At the r²SCAN level, Sc2Pt2In [P4/mbm] shows a mean Bader charge on scandium atoms of 1.66 e, a mean Bader charge on platinum atoms of -1.64 e and a mean Bader charge on indium atoms of -0.04 e.
At the r²SCAN level, ScTiCu4 [P4/mmm] shows a formation enthalpy of -0.18 eV/atom.
At the r²SCAN level, Ca2Zn3GaAl4 [P-4m2] shows a density of states at the Fermi level of 0.31 per eV per atom.
According to r²SCAN+rVV10, C13H17NO4S [P2_1] has a valence-band separation Ev1 − Ev2 of 0.00 eV.
At the r²SCAN+rVV10 level, C12H10O2 [P-1] shows an energy above hull (E_hull) of 189 meV/atom, a cohesive energy (E_coh) of 5.22 eV/atom and a ρ_calc of 1.51 g/cm^3.
At the r²SCAN level, ScHf3 [Imm2] (remark: metallic, and in good metals electrons carry most of the heat) shows a B/G of 1.57, a longitudinal wave velocity of 4.08 km s⁻¹, a transverse speed of sound of 2.40 km s⁻¹, an average acoustic velocity of 2.66 km s⁻¹, a θ_Debye of 279 K and a κph,min of 0.62 W m-1 K-1.
At the r²SCAN level, Ni7SbAs2 [I4/mmm] shows an interband part of Im ε(ω) at a photon energy of 3 eV of 9.2 and an interband part of Im ε(ω) at a photon energy of 5 eV of 7.0.
According to r²SCAN+rVV10, C8H5N4NaO4 [P-1] has an elastic modulus c44 of 16.3 GPa, an elastic modulus c55 of 8.8 GPa, an elastic modulus c66 of 5.5 GPa, an elastic modulus c14 of -2.7 GPa, an elastic modulus c15 of -2.7 GPa and an elastic modulus c16 of 1.4 GPa.